{"formula": "CuAuIn4", "sg": "P4/mmm", "xc": "PBEsol", "remark": "without LO-TO splitting", "highest phonon wavenumber at q = 0 (without LO–TO splitting) [cm⁻¹]": 165}
{"formula": "ordered Sc0.5In0.5N", "sg": "P2/m", "xc": "PET-OMAD-S (machine-learned potential)", "Hill-averaged shear modulus GH [GPa]": 105.2, "isotropic Young's modulus in the Voigt–Reuss–Hill (VRH) scheme [GPa]": 264.0, "Voigt-Reuss-Hill Poisson ratio ν_VRH": 0.255, "longitudinal sound velocity vl (polycrystalline) [km s⁻¹]": 6.977, "isotropic aggregate VS [km s⁻¹]": 4.002, "θD from elastic constants [K]": 580.2}
{"formula": "Zr2InN", "sg": "R-3m", "xc": "PET-OMAD-S (machine-learned potential)", "volume [Å3/atom]": 17.1}
{"formula": "K2LiScI2Br4", "sg": "I4/m", "case": "biaxially strained by +1.5% in the (110) plane, cell otherwise fixed", "xc": "r2SCAN", "lowest Γ-point phonon frequency excluding acoustic modes (imaginary reported as negative) [cm⁻¹]": 10.76, "average electronic part of the relative permittivity": 3.394, "polarization-averaged long-wavelength refractive index": 1.842}
{"formula": "Sr2Zn3Al", "sg": "P-6m2", "xc": "PBEsol", "volume [Å3/atom]": 24.4}
{"formula": "Tl4SbAsBi2", "sg": "I-4", "xc": "WC", "formation energy [eV per atom]": 0.23}
{"formula": "ordered Mg0.5Cd0.25Zn0.25O", "sg": "Amm2", "xc": "PBEsol", "formation energy [eV per atom]": -1.91}
{"formula": "chalcopyrite magnesium silicon arsenide", "xc": "PBEsol", "formation energy [eV per atom]": -0.29}